Compound	Symmetry	Case	Method	N↑ − N↓ in the atom's Voronoi cell [electrons]
monoclinic HfO2	P2_1/c	copper interstitial next to a nitrogen-on-oxygen substitution (Cu_i–N_O), charge +1, spin 1/2, on the O site with 3 Hf at a mean 2.08 Å, about C1 symmetry, nucleus: Hf with 6 O at 2.05 to 2.25 Å, 1 N at 2.10 Å and 1 Cu at 2.52 Å, 2.52 Å from the atom with the most spin	DD-PBE0 on HSE06 geometries	0.001